DFT results

Ti2IrPdCu2In2 (P-4m2)
functional: r2SCAN
ε_2 at 0.5 eV excluding the intraband (Drude) term: 19
ε_2 at 0.75 eV excluding the intraband (Drude) term: 10
ε_2 at 1 eV excluding the intraband (Drude) term: 42
ε_2 at 1.25 eV excluding the intraband (Drude) term: 27
ε_2 at 1.5 eV excluding the intraband (Drude) term: 26
ε_2 at 2 eV excluding the intraband (Drude) term: 19

MgPt2In2 (Pmmn)
functional: r2SCAN
remark: metallic, and in good metals electrons carry most of the heat
B/G: 4.52
longitudinal wave velocity: 3.66 km s⁻¹
shear-wave speed c_s: 1.51 km s⁻¹
Debye velocity: 1.71 km s⁻¹
Debye temp.: 190 K
minimum lattice thermal conductivity κ_min: 0.51 W/m-K

YCuMgTe3 (P21/m)
functional: r2SCAN+rVV10 shifted to the HSE06 gap
RI at 589 nm (vibration direction 40° from a): 3.43
refractive index at 589 nm at 30° to the c axis: 3.55
b-axis refractive index at 589 nm: 3.56

KLiNpBr5 (C2/c)
functional: r2SCAN+rVV10 shifted to the HSE06 gap
zero-frequency electronic refractive index: 1.72
high-frequency relative permittivity: 2.95
RI at 589 nm: 1.75
long-wavelength Δn: 0.023
double refraction for 589 nm light: 0.026
Abbe coefficient: 34

Rb3Na2HgF9 (P-3m1)
functional: r2SCAN
density of states at the Fermi level: 0.57 per eV per atom

C10H11FeN4O3S (P-1)
functional: r2SCAN+rVV10
shortest N–H bond length: 1.03 angstrom
shortest C–H bond length: 1.08 angstrom
shortest O–N bond length: 1.17 angstrom
shortest C–O bond length: 1.23 angstrom
shortest C–N bond length: 1.35 angstrom
shortest Fe–N bond length: 1.67 angstrom

Zr2TiPdN (P4/mmm)
functional: r2SCAN
bare intraband plasma frequency ħω_p: 4.00 eV
minimum unscreened ħω_p over polarizations: 3.95 eV
energy of the lowest plasmon mode: 13.36 eV
solar absorptance of an opaque sample: 46 %
visible light transmittance of a 10 nm film: 27 %
hyperbolic window width: 0.00 eV

SrIn2 (Imma)
functional: r2SCAN
plasma energy ħω_p: 2.95 eV
RMS Fermi velocity: 6.00 ×10⁵ m/s
resistivity–mean free path product (ρλ): 36.4 ×10⁻¹⁶ Ω m²
lowest plasma frequency ω_p: 2.34 eV
ħω_p (max): 3.53 eV
best-axis ρλ: 27.2 ×10⁻¹⁶ Ω m²